Task: estimate the transition-state theory on ωB97M-V//r2SCAN+rVV10 result for the etch step (*Si)2(*SiH)SiH + HCl(g) → (*Si)2SiHCl + *SiH2 (HCl breaking the Si-Si dimer bond) on mono-H-terminated Si(100)-(2×1) (one H bonded to each dimer atom) (1.18 nm² cell) (remark: r2SCAN+rVV10 missed its lab check on barriers).
Answer: log10 of the pseudo-first-order rate constant in s⁻¹ per free site, from the gas at 1 Torr and 25 °C -19.7, log10 of the pseudo-first-order rate constant in s⁻¹ per free site, from the gas at 1 Torr and 250 °C -9.9, log10 of the pseudo-first-order rate constant in s⁻¹ per free site, from the gas at 1 Torr and 600 °C -4.6 and log10 k_ads→TS (s⁻¹) at 25 °C, adsorbed state as reactant -13.7

Q: What does transition-state theory on rev-vdW-DF2//r2SCAN+rVV10 give for the etch step (*O)2SiF2 + H2O(g) → (*O)SiF2(OH) + *OH (H2O breaking the Si-O back bond; once the site has reacted with 1 HF) on α-cristobalite SiO2(101) with a surface F concentration of 4.9 × 10¹⁴ atoms/cm² (1.63 nm² cell) (remark: r2SCAN+rVV10 missed its lab check on barriers; a lower path may exist)?
A: The common logarithm of the rate in s⁻¹ per empty site for crossing the barrier from the gas at 1 Torr and 25 °C is -11.1, the common logarithm of the rate in s⁻¹ per empty site for crossing the barrier from the gas at 1 Torr and 250 °C is -5.5, the common logarithm of the rate in s⁻¹ per empty site for crossing the barrier from the gas at 1 Torr and 600 °C is -2.3, the log10 of the elementary-step rate constant in s⁻¹ from the adsorbed state at T = 25 °C is -5.3 and the log10 of the elementary-step rate constant in s⁻¹ from the adsorbed state at T = 250 °C is 1.8.